[rev-vdW-DF2 on r2SCAN+rVV10 geometries] one Sn atom on free-standing monolayer 1T-TiS2 with one S vacancy in the upper face (remark: the same calculation in r2SCAN+rVV10 missed its lab check): energy relative to an adatom on the pristine sheet at its deepest site = 0.27 eV
[r2SCAN-D4//ωB97X-D3(BJ)] gas-phase dissociative ionization e⁻ + CrO2(OH)(OtBu) → CrO(OH)(OtBu) + O⁺ + 2 e⁻ (remark: not checked against measurements; the double hybrid and the other functionals disagree): minimum energy thermochemically required for the reaction at 0 K = 18.92 eV
[r2SCAN molecular dynamics] dimerized Si(100) (2×1) with a single Br chemisorbed on every dimer atom, one impact of a neutral 50 eV Ar atom, incident at 55° from the normal, on a line that passes 1.80 Å from Br 2.1 Å above the top and 1.84 Å from Br 2.1 Å above the top, slab at 0 K (remark: not checked against measurements; one trajectory, not a mean): outgoing kinetic energy of the scattered argon projectile = 13.93 eV, fraction of incident energy retained by the reflected Ar = 27.9 %, final polar angle of the scattered Ar atom relative to the surface normal = 58 degrees, scattering angle of reflected Ar relative to the incident direction = 67 degrees
[RPBE on rescaled r2SCAN geometries] MoP (P-6m2), C migration by the interstitial mechanism (remark: not checked against measurements): activation barrier for 3D migration neglecting zero-point vibrational energy = 1.74 eV, 3D diffusion barrier with r2SCAN zero-point correction = 1.74 eV
[DD-r2SCAN] bixbyite In2O3, interstitial nitrogen (N_i), net spin 0 μB at charge +3 and 1 μB at charge +2: (3+/2+) charge transition level above the VBM = 1.28 eV, (3+/2+) charge transition level below the CBM = 2.24 eV
[HSE06 hybrid DFT] β-Si3N4 (P63/m), Tc on Si's site, charge 0, spin 1/2, about Cs symmetry, nucleus: Si with 4 N at 1.71 to 1.75 Å, 3.01 Å from the atom with the most spin, mean of 2 alike (remark: the isotropic part lacks core polarization): ²⁹Si isotropic hf coupling (A_xx + A_yy + A_zz)/3 = 1.87 MHz, silicon-29 dipolar hyperfine coupling constant (A∥ − A_iso)/2 = -0.67 MHz
[r2SCAN+rVV10] bare W(110), band of the rock of CH2 bonded to C and Ru (mixed with the rock of CH3 bonded to C; twist of CH2 bonded to C and Ru; the lower in wavenumber of 2 such; one mode per cell) at the reacting site after the step Ru(dmbd)(CO)3 → Ru(dmbd)(CO)2* + CO* (dmbd = 2,3-dimethylbutadiene), 1.1 nm² cell (remark: such values missed their lab check in r2SCAN+rVV10; the product may have lower forms): harmonic frequency = 993 1/cm, ν̃_harm with H replaced by ²H = 763 1/cm
[r2SCAN meta-GGA] amorphous ternary oxide containing gallium and zinc in a mole ratio of 1 to 5, Ga atom (bonded to 4 O; 3.11 Å from the defect) at an O vacancy with one H 2.3 Å away (charge -1; as H on metal; the missing O was bonded to 1 Ga and 3 Zn; the metals nearest to the vacant site are Zn at 1.3 Å, Ga at 1.5 Å, Zn at 2.0 Å, Zn at 2.4 Å and Zn at 3.5 Å) (remark: such values missed their lab check; a learned potential made the glass; metals trap two of the electrons, and in HSE06 such forms are almost never as stable as charge +1): gallium-71 quadrupolar coupling C_Q = -17.3 MHz, electric-field-gradient (EFG) asymmetry η = 0.53
[r2SCAN on HSE06 geometries] rutile GeO2 (#136), nitrogen dopant on an oxygen site paired with a nitrogen dopant on an oxygen site (N_O–N_O), charge +1, spin 1/2, about C1 symmetry (remark: this charge is never the stable one): N↑ − N↓ summed over all Ge atoms = 0.03 electrons, N↑ − N↓ summed over all N atoms = 0.79 electrons, N↑ − N↓ summed over all O atoms = 0.17 electrons
[r2SCAN meta-GGA] MgF2 (P42/mnm), rutile-type structure, in shear on (010) along [001], other stresses relaxed (remark: not checked against measurements): shear strain (engineering) at peak stress = 37.1 %
[r2SCAN meta-GGA] amorphous ternary oxide containing gallium and zinc in a mole ratio of 5 to 1, Ga atom (bonded to 4 O; 3.87 Å from the defect) at an O vacancy (charge +2; the missing O was bonded to 3 Ga; nearest metals Ga at 2.2 Å, Ga at 2.4 Å, Ga at 2.5 Å, Ga at 2.5 Å and Ga at 2.8 Å) (remark: not checked against measurements; a learned potential made the glass; includes a lasting rearrangement of the glass; without the cell's charged background, about 0.2 eV higher per unit of positive charge; with the core hole its sign may differ): initial-state Ga 1s core-level shift (CLS) from the mean Ga binding energy in the defect-free film = -0.17 eV, ΔE_B(Ga 1s, initial state) with respect to the same site in the defect-free cell = -0.02 eV
[harmonic transition-state theory on RPBE//rev-vdW-DF2] the reaction AlH(CH3)2* → AlH(CH3)* + CH3* on Al/Rh-terminated RhAl(110) precovered with 5.9 Cl per nm², 1.01 nm² cell (remark: the layer rearranges into a higher form than its reference, and a lower one may exist; no saddle, and the path may rise further): log10 k_b (s⁻¹ per site, unit coverages) at 300 °C = 7.6, log10 of the reactive sticking probability at 300 °C, assuming no blocking by the layer = -1.9
[vdW-DF2] Hf(NEtMe)4 adsorbed on bare Pd(111), coverage 0.61 per nm², intact (remark: the same calculation in r2SCAN+rVV10 missed its lab check): E_ad (negative values indicate attraction to the surface) = -1.81 eV
[r2SCAN+rVV10//rev-vdW-DF2] N2H4(ads) → NH2NH(ads) + H(ads) on Mo(321) at a PhEt precoverage of 1.2 nm⁻², 1.67 nm² cell, PhEt: ethylbenzene (remark: not checked against measurements): energy of reaction with all species adsorbed separately = -1.38 eV
[r2SCAN meta-GGA] amorphous ternary oxide containing indium and zinc in a mole ratio of 1 to 5, Zn atom (bonded to 4 O; 3.62 Å from the defect) at an O vacancy (charge +2; the missing O was bonded to 4 Zn; nearest metals Zn at 1.7 Å, Zn at 2.4 Å, Zn at 2.7 Å, Zn at 2.9 Å and In at 3.1 Å) (remark: not checked against measurements; a learned potential made the glass; includes a lasting rearrangement of the glass; without the cell's charged background, about 0.2 eV higher per unit of positive charge; with the core hole its sign may differ): initial-state Zn 1s core-level shift (CLS) from the mean Zn binding energy in the defect-free film = 0.39 eV, ΔE_B(Zn 1s, initial state) with respect to the same site in the defect-free cell = 0.52 eV
[rev-vdW-DF2] alpha-cristobalite SiO2 (101) surface carrying 4.9 × 10¹⁴ single silanols/cm², band of the C-C stretch of CH bonded to two C and Ru (the lower in wavenumber of 2 such; one mode per cell) at the reacting site before the step O-Ru(C5H5)* + H2O + H2O → O-Ru(OH)* + CpH + H2O (earlier: RuCp2 binds at O-H and loses Cp as CpH), 1.6 nm² cell (remark: such values missed their lab check in r2SCAN+rVV10): harmonic frequency = 1095 1/cm